First-principles data

BLYP run on cubic V12GaCoRh2 (Fm-3, cubic) (remark: doubtful: it includes the strain energy of another functional's geometry) finished: energy relative to the composition-weighted average of V6GaRh and V6CoRh in their Pm-3 forms = 5.098 meV per atom